Q: What does r2SCAN give for Ta2CoIrGe2 (Pmc21) (remark: doubtful: the average over energy may be far from the value at the Fermi level itself, and can even change the other way)?
A: The density of states within about 0.4 eV of the Fermi level is 0.387 states/eV per atom.

Task: estimate the PBEsol result for FeCo10Ni (Pmm2) (at 10 GPa).
Answer: density of states within about 0.4 eV of the Fermi level 1.081 states/eV per atom, spin polarisation near the Fermi level -29.53 % and largest spin moment on one atom 2.258 μB

Task: estimate the TASK result for Ag2 Cu1 Sn1 Te4 (Aem2, orthorhombic).
Answer: density of states within about 0.4 eV of the Fermi level 0.460 states/eV per atom

Task: estimate the BLYP result for Au6 In5 (C2/m, monoclinic) (-4.5% strain applied along the [100] axis).
Answer: density of states within about 0.4 eV of the Fermi level 0.333 states/eV per atom

Q: What does LDA give for Ni3 Pt5 Si4 (I-42m, tetragonal) (58% unlike-species pairs, I-42m ordering)?
A: The density of states within about 0.4 eV of the Fermi level is 0.429 states/eV per atom.

Task: estimate the HISS result for Cd8 Cu3 Ir1 (Pm-3m, cubic).
Answer: density of states within about 0.4 eV of the Fermi level 0.333 states/eV per atom

Q: What does MGGAC give for B4 Cr3 W1 (Pc, monoclinic) (under biaxial strain of +2.4% in the (001) plane, other dimensions fixed)?
A: The density of states within about 0.4 eV of the Fermi level is 0.575 states/eV per atom.

Task: estimate the PBEsol result for As1 C1 Nb1 Zr1 (P3m1, trigonal).
Answer: density of states within about 0.4 eV of the Fermi level 0.321 states/eV per atom